Calculated properties

At the harmonic transition-state theory on optB88-vdW//rev-vdW-DF2 level, Si<sub>3</sub>H<sub>8</sub>* → SiH<sub>3</sub>SiHSiH<sub>3</sub>* + H* on the Si-terminated Mo<sub>3</sub>Si(110) surface (remark: the same calculation in rev-vdW-DF2 missed its lab check on barriers; an adsorbate has partly split; it probably has a faster way to split) shows a log10 of the backward rate constant in site⁻¹ s⁻¹ at 300 °C and unit coverages of 8.1. At the HSE06 on r²SCAN geometries level, an In atom (with a share of the trapped electrons; neighbours O at 2.15, 2.17, 2.27, 2.36 and 2.53 Å; nearest metal In at 2.90 Å; 3.18 Å from the defect) at interstitial H (charge -1; as a hydroxyl; nearest metals Zn at 2.2 Å, Zn at 2.7 Å, In at 2.7 Å, Zn at 2.7 Å and Zn at 2.8 Å) in amorphous In-Ga-Zn-O (In:Ga:Zn = 1:1:4) (remark: such values missed their lab check, which had only other elements; a learned potential made the glass; it may ionize in a larger cell; metals trap two of the electrons, and in HSE06 such forms are almost never as stable as charge +1) shows a ¹¹⁵In quadrupolar coupling constant C_Q of -220 MHz and an asymmetry parameter η of the electric field gradient tensor of 0.71. At the r²SCAN on r²SCAN+rVV10 geometries level, a surface O atom (bonded to H and Si, and to In of the adsorbate; level with the adsorbate-free surface's top heavy atom) beside the adsorbed product of the step O-InMe2* + H2O → O-InMe(OH)* + CH4 (earlier: InMe3 binds at O-H and loses Me as CH4) on OH-terminated α-cristobalite SiO<sub>2</sub>(101) bearing 4.9 single Si–OH groups per square nanometer (adsorption density 0.61 nm⁻²) (remark: the product may have lower forms) shows a Bader atomic charge q(O) in the electronic ground state of -1.46 e and a QTAIM charge of O in the presence of the core hole, including the hole's charge of -0.91 e. According to rev-vdW-DF2, cleavage of nitrogen from surface-bound CH<sub>2</sub>N, with CH<sub>2</sub> and N both staying adsorbed, on C54-TiSi<sub>2</sub>(111) terminated by silicon has a C-N bond length in the transition state (breaking bond) of 2.00 Å, a ν‡ (magnitude of the imaginary frequency, fixed slab) of 436 1/cm, a q<sub>Bader</sub>(ads) at the TS of -2.30 e and a zero-point energy correction to the forward activation energy of -0.09 eV. According to r²SCAN-D4//ωB97X-D3(BJ), the RhF(CO) + CO dissociation channel of the isolated RhF(CO)<sub>2</sub> molecule (remark: not checked against measurements; a ground state's spin is unsure) has a bond cleavage energy at 0 K of 2.19 eV. According to r²SCAN-D4/SMD//B3LYP-D4, Ge-H cleavage by H2O(l) in GeH<sub>3</sub>-H (direct mechanism in pure water, no adduct, 3 extra explicit H2O) (remark: this method missed its lab check) has a Gibbs free energy of the reactant complex relative to the separated reactants at 25 °C of 18.0 kJ mol⁻¹, a transition-state Gibbs energy with respect to the separated reactants at 25 °C (Ge-O bond forming, Ge-H bond breaking, 4 hydrogen transfers) of 165.5 kJ mol⁻¹ and a Gibbs free energy change from the separated reactants to the product complex at 25 °C of 13.0 kJ mol⁻¹. At the HSE06 on r²SCAN+rVV10 geometries level, Al<sub>0.75</sub>Sc<sub>0.25</sub>N, layered hexagonal, buckling suppressed by constraint, Y dopant on 8.33% of cation sites (0% biaxial strain relative to the wurtzite phase's (0001) plane, one Al<sub>32</sub>Sc<sub>12</sub>Y<sub>4</sub>N<sub>48</sub> SQS cell) (remark: not checked against measurements) shows an energy of the highest occupied state measured from the wurtzite film's, with the anions as the common reference of 1.31 eV and a conduction band minimum relative to that of the wurtzite film, aligned at the anions of -0.64 eV. At the PBEsol on HSE06 geometries level, a Si dangling bond (backed by three Si, a centre of the Pb family) (charge +1; 1.1 Å into the Si from the Si/SiO2 interface at the channel's upper face; nearest its centre are Si at 0.0 Å, Si at 2.3 Å and Si at 2.3 Å) in a stack of HfO<sub>2</sub>/SiO<sub>2</sub>/Si(110) (remark: atoms' shifts narrowly missed their lab check; one small model of the interface) shows a defect-induced Si 2p core-level binding energy shift (initial-state approximation, single atom at 4.1 Å from the defect centre, lower-valued of 2 groups there) of 0.23 eV and an initial-state Si 2p core-electron binding energy shift (ΔCEBE) induced by the defect on one atom lying 4.1 Å from its centre, the higher in value of 2 classes at that radius of 0.33 eV.